r2SCAN run on Sc4NiRu2In (R-3m) finished: reflection dip wavelength λ_dip = 620 nm, reflectivity at the dip wavelength = 40 %
r2SCAN run on SrCo2Ga9 (P6/mmm) finished: reflection dip wavelength λ_dip = 420 nm, reflectivity at the dip wavelength = 57 %
r2SCAN run on ScCuAgGa (F-43m) finished: reflection dip wavelength λ_dip = 460 nm, reflectivity at the dip wavelength = 41 %
r2SCAN run on CaPdIn5 (P4/mmm) finished: reflection dip wavelength λ_dip = 460 nm, reflectivity at the dip wavelength = 65 %
r2SCAN+rVV10 run on Y5Ge2Bi2 (Cmce) finished: reflection dip wavelength λ_dip = 430 nm, reflectivity at the dip wavelength = 37 %
r2SCAN run on ScHf (Pmmn) finished: reflection dip wavelength λ_dip = 670 nm, reflectivity at the dip wavelength = 48 %
r2SCAN run on PtAsS (P213) finished: reflection dip wavelength λ_dip = 660 nm, reflectivity at the dip wavelength = 29 %
r2SCAN run on Ca2Ir2Sn3 (C2/m) finished: reflection dip wavelength λ_dip = 480 nm, reflectivity at the dip wavelength = 43 %